First-principles data

According to MACE-MPA-0 (machine-learned potential), MoPdGe (molybdenum palladium germanide) (P-62m, hexagonal) (remark: doubtful: it relaxed to a cell whose proportions differ from the given one's by over 8%) has a Voigt–Reuss–Hill shear modulus of 65.07 GPa, a VRH Young's modulus of 176.2 GPa, a stiffness matrix element C11 of 290.2 GPa, a stiffness matrix element C12 of 152.6 GPa, a stiffness matrix element C13 of 183.1 GPa and a stiffness matrix element C33 of 207.8 GPa.

According to DFT-PBE, Pb3SnSe4 (lead tin selenide) (P4/mmm, tetragonal) (remark: doubtful) has a Voigt–Reuss–Hill shear modulus of 25.01 GPa, a VRH Young's modulus of 63.60 GPa, a stiffness matrix element C11 of 78.95 GPa, a stiffness matrix element C12 of 50.62 GPa, a stiffness matrix element C13 of 11.16 GPa and a stiffness matrix element C33 of 113.6 GPa.